1. Sc₄Au₃In in R-3m, neutral Sc antisite on the Au site (Sc_{Au}) (8-fold site), 32-atom supercell, referenced to the pure elements: OFR2 (remark: doubtful: it includes the strain energy of another functional's geometry) E_f 2.28 eV
2. ordered In₀.₅Al₀.₅P₀.₂₅As₀.₇₅ in P3m1, neutral As antisite on the In site (As_{In}) (site 2 of 2), 32-atom supercell, referenced to the pure elements: mBEEF E_f 1.64 eV
3. Sn₃Ge₄Se₂Te₅ in Cm, neutral Sn antisite on the Se site (Sn_{Se}) (next to 3 Ge and 3 Sn), 42-atom supercell, referenced to the pure elements: r²SCAN+rVV10+SOC (remark: doubtful: it includes the strain energy of another functional's geometry) E_f 1.46 eV
4. VPd₉Zn₂ in P4/mmm, neutral missing vanadium atom (Va_{V}), 48-atom supercell, referenced to the pure elements: r²SCAN+SOC (remark: doubtful: it includes the strain energy of another functional's geometry) E_f 2.45 eV
5. ordered In₀.₂₅Ga₀.₇₅As₀.₂₅Sb₀.₇₅ in Cm, neutral missing In atom (v_{In}), 32-atom supercell, referenced to the pure elements: PBEsol E_f 0.72 eV
6. BaAl₂Se₂Te₂ in Cccm, neutral missing Se atom (v_{Se}), 28-atom supercell, referenced to the pure elements: PBEsol E_f 3.07 eV
7. Sc5Te8 in C2/m, neutral Te vacancy (site 2 of 3), 26-atom cell, Sc-rich: r2SCAN E_f -1.10 eV
8. Ti5VGa6 in Immm, neutral Ga-on-Ti antisite (site 2 of 3), 36-atom cell, from the pure elements: PET-OMAD-S (machine-learned potential) E_f 0.73 eV
9. La₂PTe in R3m, neutral Te antisite on the P site (Te_{P}), 28-atom supercell, referenced to the pure elements: PET-OMAD-S (machine-learned potential) E_f 0.31 eV
10. GaAlAsSb in P1, neutral Sb-on-As antisite (site 2 of 3), 36-atom cell, from the pure elements: r²SCAN+SOC (remark: doubtful: it includes the strain energy of another functional's geometry) E_f 0.55 eV
11. Ba₃Ti₂PbO₉ in P-3m1, neutral interstitial Pb (Pbᵢ), 30-atom supercell, referenced to the pure elements: HSE06 (remark: doubtful: it includes the strain energy of another functional's geometry) E_f 6.18 eV
12. TiWMn₄ in F-43m, neutral H interstitial (Hᵢ), 24-atom supercell, referenced to the pure elements: HSE06 (remark: doubtful: it includes the strain energy of another functional's geometry) E_f 0.22 eV
13. MgHg₂STe₂ in Cm, neutral missing Hg atom (v_{Hg}) (next to 2 S and 2 Te), 36-atom supercell, referenced to the pure elements: r2SCAN E_f 1.52 eV
14. Cs₂SbOF₅ in I4mm, neutral missing F atom (v_{F}) (3-fold site), 36-atom supercell, referenced to the pure elements: r2SCAN E_f 4.52 eV
15. BaCeN2 in P63/mmc, neutral N vacancy, 32-atom cell, from the pure elements: MACE-MPA-0+D3(BJ) (machine-learned potential) E_f 2.16 eV
16. La₃VAlS₇ in P6₃, neutral Al antisite on the La site (Al_{La}), 24-atom supercell, referenced to the pure elements: MACE-MPA-0 (machine-learned potential) (remark: not the ground state) E_f 4.32 eV